Calculated properties

r2SCAN run on LaGaOSe2 in Pca2_1, No. 29 (remark: signs depend on the cell's orientation) finished: piezoelectric strain coefficient (d15) = 0.7 pC/N, piezoelectric strain coefficient (d24) = 3.9 pC/N, piezoelectric strain coefficient (d31) = 1.0 pC/N, piezoelectric strain coefficient (d32) = 1.1 pC/N, piezoelectric strain coefficient (d33) = -1.1 pC/N
r2SCAN+U and HSE06 run on WOF3 in P2_12_12_1, No. 19 (remark: signs depend on the cell's orientation) finished: piezoelectric strain coefficient (d14) = -2.4 pC/N, piezoelectric strain coefficient (d25) = -2.7 pC/N, piezoelectric strain coefficient (d36) = 1.6 pC/N
r2SCAN+rVV10 and r2SCAN run on KSnSb in P6_3mc, No. 186 (remark: signs depend on the cell's orientation) finished: piezoelectric strain coefficient (d15) = -3.9 pC/N, piezoelectric strain coefficient (d31) = -3.4 pC/N, piezoelectric strain coefficient (d33) = 4.5 pC/N
r2SCAN run on Ag2AlSbS4 in P1 (remark: signs depend on the cell's orientation) finished: piezoelectric strain coefficient (d31) = 14.4 pC/N, piezoelectric strain coefficient (d32) = -15.4 pC/N, piezoelectric strain coefficient (d33) = -6.1 pC/N, piezoelectric strain coefficient (d34) = -19.3 pC/N, piezoelectric strain coefficient (d35) = -40.7 pC/N, piezoelectric strain coefficient (d36) = -17.8 pC/N
r2SCAN+U and HSE06 run on huntite-type NdFe3(BO3)4 (remark: signs depend on the cell's orientation) finished: piezoelectric strain coefficient (d11) = 11.6 pC/N, piezoelectric strain coefficient (d14) = -19.7 pC/N
r2SCAN+rVV10 and r2SCAN run on Cu2MgGeTe4 in I-42m (remark: signs depend on the cell's orientation) finished: piezoelectric strain coefficient (d14) = 0.4 pC/N, piezoelectric strain coefficient (d36) = 1.6 pC/N
r2SCAN run on Zn3Se2S in Cc (remark: signs depend on the cell's orientation) finished: piezoelectric strain coefficient (d31) = 0.3 pC/N, piezoelectric strain coefficient (d32) = 0.3 pC/N, piezoelectric strain coefficient (d33) = -0.5 pC/N, piezoelectric strain coefficient (d35) = 0.0 pC/N
r2SCAN run on BaGaAsO in P6_3mc, No. 186 (remark: signs depend on the cell's orientation) finished: piezoelectric strain coefficient (d15) = 10.7 pC/N, piezoelectric strain coefficient (d31) = 0.3 pC/N, piezoelectric strain coefficient (d33) = 2.8 pC/N
r2SCAN run on zinc-blende BP in F-43m (remark: signs depend on the cell's orientation) finished: piezoelectric strain coefficient (d14) = -0.7 pC/N
r2SCAN+rVV10 and r2SCAN run on HgCd2Te2Se in Cmc2_1, No. 36 (remark: signs depend on the cell's orientation) finished: piezoelectric strain coefficient (d15) = -8.7 pC/N, piezoelectric strain coefficient (d24) = -6.8 pC/N, piezoelectric strain coefficient (d31) = -5.0 pC/N, piezoelectric strain coefficient (d32) = -2.6 pC/N, piezoelectric strain coefficient (d33) = 5.6 pC/N
r2SCAN run on CuPt-ordered GaAlAs2 (remark: signs depend on the cell's orientation) finished: piezoelectric strain coefficient (d15) = 1.8 pC/N, piezoelectric strain coefficient (d22) = 1.0 pC/N, piezoelectric strain coefficient (d31) = 0.7 pC/N, piezoelectric strain coefficient (d33) = -1.3 pC/N
r2SCAN run on MgInGaO4 in R3m, No. 160 (remark: signs depend on the cell's orientation) finished: piezoelectric strain coefficient (d15) = 2.0 pC/N, piezoelectric strain coefficient (d22) = 1.5 pC/N, piezoelectric strain coefficient (d31) = 2.3 pC/N, piezoelectric strain coefficient (d33) = -5.6 pC/N